LuZr8 (space group P6/mmm) was studied in PBEsol, where its frequency of the lowest Γ-point optical mode (negative values denote imaginary frequencies) equals 81.58 cm-1.

Within r2SCAN+D3(BJ), monoclinic C2H6Cd (space group P21/c) (P = 6 GPa) is found to have a frequency of the lowest Γ-point optical mode (negative values denote imaginary frequencies) of 39.85 cm-1.

Within MACE-MPA-0 (machine-learned potential), rhombohedral BaNi2Si (space group R3m) is found to have a frequency of the lowest Γ-point optical mode (negative values denote imaginary frequencies) of 53.52 cm-1.

tetragonal NaFeP (space group P4/nmm) was studied in PBEsol, where its frequency of the lowest Γ-point optical mode (negative values denote imaginary frequencies) equals 164.8 cm-1.

Within PET-OMat-S (machine-learned potential), hexagonal GdCuGe (space group P63/mmc) is found to have a frequency of the lowest Γ-point optical mode (negative values denote imaginary frequencies) of -42.05 cm-1.

B3Al4As6Bi (space group Imm2) was studied in PET-OMAD-S (machine-learned potential), where its frequency of the lowest Γ-point optical mode (negative values denote imaginary frequencies) equals 40.05 cm-1.

orthorhombic CO2 (space group Pnma) (P = 3 GPa) was studied in HSE06+D3, where its frequency of the lowest Γ-point optical mode (negative values denote imaginary frequencies) equals 65.49 cm-1.

Within PET-OMat-S (machine-learned potential), Pt3Ir2Co5 (space group P3m1) is found to have a frequency of the lowest Γ-point optical mode (negative values denote imaginary frequencies) of 23.41 cm-1.

rhombohedral ZrSi4C5 (space group R3m) was studied in MACE-MPA-0 (machine-learned potential), where its frequency of the lowest Γ-point optical mode (negative values denote imaginary frequencies) equals 51.13 cm-1.

Lu4PdPtAl2 (space group Pmm2) was studied in PET-OMat-S (machine-learned potential), where its frequency of the lowest Γ-point optical mode (negative values denote imaginary frequencies) equals 40.80 cm-1.

hexagonal CoNiMn2 (space group P-6m2) was studied in PBEsol, where its frequency of the lowest Γ-point optical mode (negative values denote imaginary frequencies) equals 76.34 cm-1.

Within PET-MAD-S 1.6 (machine-learned potential), tetragonal Sr2ZrTiN4 (space group P4mm) is found to have a frequency of the lowest Γ-point optical mode (negative values denote imaginary frequencies) of 108.7 cm-1.

tetragonal CsLaSn2O6 (space group P4/mmm) was studied in PBEsol, where its frequency of the lowest Γ-point optical mode (negative values denote imaginary frequencies) equals -33.00 cm-1.

tetragonal LiCd2AlSe4 (space group I-4) was studied in PET-MAD-S 1.6 (machine-learned potential), where its frequency of the lowest Γ-point optical mode (negative values denote imaginary frequencies) equals 54.49 cm-1.

Within PBEsol, tetragonal LuPtC2 (space group P4/nmm) is found to have a frequency of the lowest Γ-point optical mode (negative values denote imaginary frequencies) of -137.0 cm-1.

Within PET-OMAD-S (machine-learned potential), monoclinic AuAg2In4 (space group C2/m) is found to have a frequency of the lowest Γ-point optical mode (negative values denote imaginary frequencies) of 47.22 cm-1.

orthorhombic SrPd6Bi (space group Cmmm) was studied in SevenNet-l3i5 (machine-learned potential), where its frequency of the lowest Γ-point optical mode (negative values denote imaginary frequencies) equals 40.78 cm-1.

Within PBEsol, monoclinic Mo5Ru3Ni2 (space group Cm) is found to have a frequency of the lowest Γ-point optical mode (negative values denote imaginary frequencies) of -88.59 cm-1.

Within MACE-MPA-0 (machine-learned potential), rhombohedral Cu5Ge (space group R32) is found to have a frequency of the lowest Γ-point optical mode (negative values denote imaginary frequencies) of 94.16 cm-1.

Within PBEsol, NiW3 (space group Fm-3m) is found to have a frequency of the lowest Γ-point optical mode (negative values denote imaginary frequencies) of 114.0 cm-1.

monoclinic C12H30I4N2 (space group C2/m) was studied in r2SCAN, where its frequency of the lowest Γ-point optical mode (negative values denote imaginary frequencies) equals 25.97 cm-1, its mean electronic dielectric constant ε∞ equals 3.174 and its directionally averaged long-wavelength refractive index equals 1.782.

trigonal Zr2PdAu3Al2 (space group P3m1) was studied in EAM (force field), where its frequency of the lowest Γ-point optical mode (negative values denote imaginary frequencies) equals 44.79 cm-1.

cubic ZnRh7 (space group Fm-3m) was studied in PET-MAD-S 1.6 (machine-learned potential), where its frequency of the lowest Γ-point optical mode (negative values denote imaginary frequencies) equals 112.5 cm-1.

cubic MnPtPdCu (space group F-43m) was studied in PET-OMat-S (machine-learned potential) (remark: not the ground state), where its frequency of the lowest Γ-point optical mode (negative values denote imaginary frequencies) equals 125.5 cm-1.